DFT results

At the r2SCAN with spin–orbit coupling level, Fr2AuSbCl6 (Fm-3m) shows a valence spin splitting of 0.00 meV, a valence spin splitting coefficient α of 0.00 eV Å, a conduction spin splitting of 0.00 meV and a conduction spin splitting coefficient α of 0.00 eV Å.
At the r2SCAN with spin–orbit coupling level, CuP3O8 (C2/m) shows a valence spin splitting of 0.00 meV, a valence spin splitting coefficient α of 0.00 eV Å, a conduction spin splitting of 0.00 meV and a conduction spin splitting coefficient α of 0.00 eV Å.